First-principles data

According to PET-OMAD-S (machine-learned potential), Ti2TaMo3 (Cmmm) ((001) plane strained biaxially by +1%) has a strain energy of 1.823 meV atom⁻¹ and an average in-plane normal stress (+ tensile, − compressive) of 1.889 GPa.
According to Stillinger-Weber (force field), ordered Zn0.5Cd0.5S0.5Se0.5 (Pm) (-1% axial strain in the [010] direction) has a strain energy of 0.691 meV atom⁻¹ and a uniaxial stress (tension positive) of -0.937 GPa.
At the PET-OMAD-S (machine-learned potential) level, GeSi5 (P3m1) (-1% axial strain in the [0001] direction) shows a strain energy of 0.880 meV atom⁻¹ and a uniaxial stress (tension positive) of -1.423 GPa.
According to DFT (PBEsol), wurtzite LiBr (-1.5% axial strain in the [1-100] direction) has a strain energy of 0.310 meV atom⁻¹ and a uniaxial stress (tension positive) of -0.238 GPa.
At the MACE-MPA-0 (machine-learned potential) level, ordered Mg0.25Cd0.5Zn0.25O (P3m1) ((11-20) plane strained biaxially by -1%) shows a strain energy of 1.313 meV atom⁻¹ and an average in-plane normal stress (+ tensile, − compressive) of -1.424 GPa.
According to MACE-MPA-0 (machine-learned potential), Ba2TiTaO6 (P4/mmm) ((001) in-plane biaxial strain of +2%, no out-of-plane cell relaxation) has a strain energy of 12.59 meV atom⁻¹ and an average in-plane normal stress (+ tensile, − compressive) of 6.940 GPa.
At the rigid-ion Morse (force field) level, CoZnO2 (Cm) ((001) plane strained biaxially by -2%) shows a strain energy of 4.880 meV atom⁻¹ and an average in-plane normal stress (+ tensile, − compressive) of -3.376 GPa.
According to DFT (PBE), a sheet of Mo2SSe3 (+2% uniaxial strain along a shortest lattice vector) has a strain energy of 3.716 meV atom⁻¹ and a uniaxial stress as force per unit width (positive for tension) of 1.982 N/m.
According to PBE+D3, AlOCl (Pmmn) (uniaxial ε_[100] = +2%, ε⊥ = 0) has a strain energy of 3.594 meV atom⁻¹ and a uniaxial stress (tension positive) of 3.738 GPa.
According to PET-MAD-S 1.6 (machine-learned potential), Na2ZnGe (Cmcm) (sheared by +3.6% between the [010] and [100] axes) has a strain energy of 0.950 meV atom⁻¹ and a shearing stress of 0.375 GPa.
At the PET-OMat-S (machine-learned potential) level, ordered Zr0.5Ti0.5Ge (Amm2) (+1.5% axial strain in the [100] direction) shows a strain energy of 1.583 meV atom⁻¹ and a uniaxial stress (tension positive) of 1.791 GPa.
At the DFT (PBEsol) level, CdZnAsI (R3m) ((0001) plane strained biaxially by -2%) shows a strain energy of 8.398 meV atom⁻¹ and an average in-plane normal stress (+ tensile, − compressive) of -2.186 GPa.
According to r2SCAN meta-GGA, Cs6OCl4 (R-3c) (+1% uniaxial strain along [0001]) has a strain energy of 0.268 meV atom⁻¹ and a uniaxial stress (tension positive) of 0.222 GPa.
According to DFT (PBEsol), ordered Sn0.125Ge0.875 (P3m1) ((0001) plane strained biaxially by +1.5%) (remark: doubtful) has a strain energy of 4.374 meV atom⁻¹.
At the MACE-MPA-0 (machine-learned potential) level, ordered Hg0.25Zn0.75S0.75Te0.25 (Cm) (-0.75% axial strain in the [001] direction) shows a strain energy of 0.208 meV atom⁻¹ and a uniaxial stress (tension positive) of -0.371 GPa.
According to PET-OMat-S (machine-learned potential), Ta2W2Mo3 (C2/m) ((001) plane strained biaxially by -1.6%) has a strain energy of 8.970 meV atom⁻¹ and an average in-plane normal stress (+ tensile, − compressive) of -5.579 GPa.
At the PET-MAD-S 1.6 (machine-learned potential) level, CuAlAs2P2 (C2) ((001) plane strained biaxially by -1.5%) shows a strain energy of 4.189 meV atom⁻¹ and an average in-plane normal stress (+ tensile, − compressive) of -2.392 GPa.
According to PBEsol+D3(BJ), zinc blende ZnO ((111) plane strained biaxially by -1%) has a strain energy of 1.424 meV atom⁻¹ and an average in-plane normal stress (+ tensile, − compressive) of -2.032 GPa.
At the DFT-LDA level, BiSeBr (Pnma) (+1.6% axial strain in the [100] direction) shows a strain energy of 0.338 meV atom⁻¹ and a uniaxial stress (tension positive) of 0.238 GPa.
At the MACE-MPA-0 (machine-learned potential) level, B20 NiSi (P213) (+2.4% uniaxial strain along [111]) shows a strain energy of 3.441 meV atom⁻¹ and a uniaxial stress (tension positive) of 4.021 GPa.
At the rigid-ion Morse (force field) level, Mg3Zn4O7 (R3m) (+2% biaxial strain in the (11-20) plane, other dimensions held) shows a strain energy of 8.748 meV atom⁻¹ and an average in-plane normal stress (+ tensile, − compressive) of 5.656 GPa.
At the DFT (PBE) level, a 2D sheet of HfSnSe4 (uniaxially strained by +2% along a shortest lattice vector, transverse dimensions unchanged) (remark: doubtful) shows a strain energy of 3.172 meV atom⁻¹.
According to DFT (PBEsol), Mn5Fe5B4Si2 (Cm) ((001) in-plane biaxial strain of -3%, no out-of-plane cell relaxation) (remark: doubtful) has a strain energy of 26.68 meV atom⁻¹.
At the revTPSS level, cubic BaTiO3 (Pm-3m) (+0.75% shear strain between [110] and [001]) shows a strain energy of 0.290 meV atom⁻¹ and a shearing stress of 0.942 GPa.
According to PET-OMat-S (machine-learned potential), KCrO2 (C2/m) ((100) plane strained biaxially by +2%) has a strain energy of 6.113 meV atom⁻¹ and an average in-plane normal stress (+ tensile, − compressive) of 3.748 GPa.
At the DFT-LDA level, Ba2ZrPbO6 (I4/m) ((001) plane strained biaxially by +1.6%) shows a strain energy of 6.007 meV atom⁻¹ and an average in-plane normal stress (+ tensile, − compressive) of 4.167 GPa.
At the MACE-MPA-0 (machine-learned potential) level, ordered NiPtGe0.5Si1.5 (Pm) (-0.8% axial strain in the [010] direction) shows a strain energy of 0.256 meV atom⁻¹ and a uniaxial stress (tension positive) of -0.721 GPa.
At the PET-OMAD-S (machine-learned potential) level, WTiO4 (Cmmm) (-1.5% biaxial strain in the (001) plane) shows a strain energy of 6.122 meV atom⁻¹ and an average in-plane normal stress (+ tensile, − compressive) of -6.047 GPa.
At the DFT (PBE) level, ordered Mg0.25Zn0.75S0.5Se0.5 (Pm) (sheared by +2.4% between the [001] and [100] axes) shows a strain energy of 0.882 meV atom⁻¹ and a shearing stress of 0.523 GPa.
At the DFT (PBE) level, Ce2Pt2CdPb (Cm) ((001) in-plane biaxial strain of +4.5%, no out-of-plane cell relaxation) (remark: doubtful) shows a strain energy of 36.92 meV atom⁻¹.
According to DFT (PBEsol), ordered Sn0.25Ge0.25Si0.5O2 (Pm) ((100) plane strained biaxially by -2.25%) has a strain energy of 13.04 meV atom⁻¹ and an average in-plane normal stress (+ tensile, − compressive) of -9.655 GPa.
According to DFT (PBEsol), Sc2AlBiO6 (R3) ((0001) plane strained biaxially by -2%) has a strain energy of 10.79 meV atom⁻¹ and an average in-plane normal stress (+ tensile, − compressive) of -7.532 GPa.